First-principles data

Calculations on PoGa2S4 in I4/m with DFT (PBEsol) yield a K0 of 21 GPa. Calculations on Sc6CuAuIn4 in I4/mmm with PET-OMat-S (machine-learned potential) yield a K0 of 72 GPa. Calculations on IrAl6Si2 in P-62m with MACE-MPA-0 (machine-learned potential) yield a K0 of 103 GPa. Calculations on K4Se3S in P3m1 with PET-OMAD-S (machine-learned potential) yield a K0 of 16 GPa. With DFT (PBEsol), we obtain for BTaO4 in I4_1/amd a K0 of 292 GPa. Calculations on Au2SiBi2 in P2_1/m with PET-OMAD-S (machine-learned potential) yield a K0 of 54 GPa. Calculations on YSbO4 in Cmmm with DFT (r2SCAN) yield a K0 of 175 GPa. Calculations on CaAl2Te4 in I422 with DFT (PBEsol) yield a K0 of 31 GPa. Calculations on CdTlGaSe2Te2 in C2 with MACE-MPA-0 (machine-learned potential) yield a K0 of 24 GPa. With DFT (r2SCAN), we obtain for Rh2As in Fm-3m a K0 of 210 GPa. Calculations on PdIr7Si4 in I-42m with DFT (PBEsol) yield a K0 of 263 GPa. Calculations on ScAgGaSn in Pmmm with PET-OMat-S (machine-learned potential) yield a K0 of 70 GPa. With MACE-MPA-0 (machine-learned potential), we obtain for CdIn4P4Se in R3m a K0 of 61 GPa. Calculations on InBi in P4/nmm with DFT (PBEsol) (remark: doubtful: it relaxed to a cell whose proportions differ from the given one's by over 8%) yield a K0 of 41 GPa. With PET-OMat-S (machine-learned potential), we obtain for In3Al2AsSb4 in R3m a K0 of 44 GPa. With DFT (PBEsol), we obtain for Ca2LaAlN in P4/mmm a K0 of 59 GPa.